Computed values

amorphous HfO2 with 6.7 OH per nm², reaction O-H* + Hf(NO3)4 → O-Hf(NO3)3* + HNO3 at a full inhibitor layer of aniline (bound by aniline + OH* → C6H6N* + H2O; 4.2 per nm²), 1.19 nm² cell, gas at 10 Pa
functional: transition-state theory on optB88-vdW//r²SCAN+rVV10
remark: not checked against measurements; a surface atom is drawn up, over an unknown barrier; from a constrained structure, not a true saddle; one patch of a glass that a learned potential made; the top may be a constrained point on the way into the layer; with estimated vibrations
log10 of the site-normalized net reaction rate in s⁻¹ at 150 °C, with competing channels neglected: -20.6
log10 of the site-normalized net reaction rate in s⁻¹ at 250 °C, with competing channels neglected: -17.0
log10 of the site-normalized net reaction rate in s⁻¹ at 350 °C, with competing channels neglected: -14.8

bare TiN(100), reaction [C4H9S]* + Ru(acac)2(CO)2 → [C4H9S]Ru(acac)2(CO)* + CO (Ru(acac)2(CO)2 = bis(acetylacetonato)dicarbonylruthenium) at a full inhibitor layer of butanethiol (bound by BuSH → C4H9S* + ½ H2; 5.6 per nm²), less one molecule per cell,, 1.78 nm² cell, gas at 10 Pa
functional: transition-state theory on optB88-vdW//r²SCAN+rVV10
remark: not checked against measurements; a higher saddle may lie on the way; a structure isn't fully relaxed; from a constrained structure, not a true saddle; its electronic state is in doubt; the products lie above the transition state; the reference layer relaxed to a lower form; with estimated vibrations
log10 of the site-normalized net reaction rate in s⁻¹ at 150 °C, with competing channels neglected: -36.6
log10 of the site-normalized net reaction rate in s⁻¹ at 250 °C, with competing channels neglected: -29.8
log10 of the site-normalized net reaction rate in s⁻¹ at 350 °C, with competing channels neglected: -25.2